Computed values

Au3Ga2Pd2 (#12) | DFT (r2SCAN) | C46 -2.0 GPa
TaMo3 (P4/nmm) | DFT (r2SCAN) | unscreened plasma energy of the conduction electrons 6.56 eV | lowest principal unscreened plasma frequency 6.18 eV | lowest bulk plasmon energy 10.92 eV | plasmonic quality factor −ε_1/ε_2 at 633 nm 0.04 | solar absorptance at zero transmittance 35 % | T_vis of a 10 nm film 15 %
TiNbMn4 (R3m) | DFT (r2SCAN) | average volume per atom 14.1 A^3/atom
(NH4)2Nd2(CO3)(C2O4)3·2H2O (#2) | r²SCAN+rVV10 shifted to the HSE06 gap | refractive index in the long-wavelength limit 1.64 | ε_∞ 2.68 | n at 589 nm 1.65 | Δn (long-wavelength limit) 0.085 | optical anisotropy Δn (589 nm) 0.090 | Abbe's number 52